Task: estimate the transition-state theory on rev-vdW-DF2//r2SCAN+rVV10 result for the reaction Ru(EtCp)* + H2 → RuH(EtCp)* + H* (with that H on an atom that held the fragment) on Cu2O(100) with 5.6 bridging OH per nm² (a model of copper's native oxide), carrying the product of O-H* + Ru(EtCp)(NC4H4) → O-Ru(EtCp)* + pyrrole (10 Pa gas pressure, 1.43 nm² cell) (remark: not checked against measurements; a lower path may exist; the precursor's own reaction is doubtful; with estimated vibrations).
Answer: log10 of the surface reaction rate constant relative to the adsorbed state, k in s⁻¹, T = 250 °C 1.8

Q: What does optB88-vdW//r2SCAN+rVV10 give for the reaction Ru(acac)3 → C15H20O6Ru* + H* (by C-H scission; Ru(acac)3 = tris(acetylacetonato)ruthenium) on bare Cu(111) (1.48 nm² cell) (remark: r2SCAN+rVV10 missed its lab check on barriers)?
A: The TS energy relative to separated reactants is 0.17 eV.